Formula; Case; Theory; Remark; Theoretical slab band gap before the recoil [eV]
β-Si₃N₄ (0001) face with 6.0 NH₂ and 6.0 NH per nm², with HF then added at 0.7 per nm²; recoil ejection of SiF(NH2) from the surface, entire SiF(NH₂) fragment knocked perpendicularly away from the surface, initially held by 2 Si–N bonds with its Si atom 1.57 Å lower than the highest atom, lateral cell area 1.50 nm², 0 K; r2SCAN meta-GGA; on a coarse k-mesh that may miss the band edges; 4.13
amorphous Si₂N₂O with NH₂, OH and NH at 1.7, 3.4 and 3.4 per nm² respectively; recoil ejection of NH from the surface, entire NH fragment knocked perpendicularly away from the surface, initially held by 2 N–Si bonds with its N atom 1.94 Å lower than the highest atom, lateral cell area 1.18 nm², 0 K; r2SCAN meta-GGA; "a learned potential made the glass; on a coarse k-mesh that may miss the band edges"; 4.48